First-principles data

crystal & symmetry & case & theory & result \\
\hline
B$_6$P$_2$AsSb$_3$ & P3m1, No. 156 & (10$\bar{1}$0)-plane biaxial strain: -2.4%, cell clamped out of plane & PET-MAD-S 1.6 (machine-learned potential) & energy relative to the unstrained cell 19.89 meV/atom; mean in-plane stress, positive in tension -9.312 GPa \\
NaBC & P63/mmc & +3% biaxial strain in the (0001) plane & DFT-LDA & energy relative to the unstrained cell 28.68 meV/atom; mean in-plane stress, positive in tension 15.77 GPa \\
hexagonal-diamond Ge & P63/mmc & +2% uniaxial strain along [1-100], other dimensions held & MACE-MPA-0 (machine-learned potential) & energy relative to the unstrained cell 3.993 meV/atom; uniaxial stress, positive in tension 2.656 GPa \\
Sb2O3 & P21/c & -3.6% biaxial strain in the (010) plane & rVV10 & energy relative to the unstrained cell 14.52 meV/atom; mean in-plane stress, positive in tension -3.805 GPa \\
Al$_2$NP & Pmn2$_1$, No. 31 & under biaxial strain of +2% in the (001) plane & r²SCAN & energy relative to the unstrained cell 10.81 meV/atom; mean in-plane stress, positive in tension 5.809 GPa \\
ordered Ba$_{0.75}$Ca$_{0.25}$Se & P4/mmm, No. 123 & -4.5% uniaxial strain parallel to [110] & r2SCAN+D3(BJ)-ATM & energy relative to the unstrained cell 24.34 meV/atom; uniaxial stress, positive in tension -5.564 GPa \\
γ-H4NBr & P4/nmm & -0.75% uniaxial strain along [100] & r2SCAN+D3(BJ) & energy relative to the unstrained cell 0.048 meV/atom; uniaxial stress, positive in tension -0.193 GPa \\
Mg2CdZnO4 & P-4m2 & +3% biaxial strain in the (001) plane & rMS-RPBEl & energy relative to the unstrained cell 4.954 meV/atom; mean in-plane stress, positive in tension 1.907 GPa \\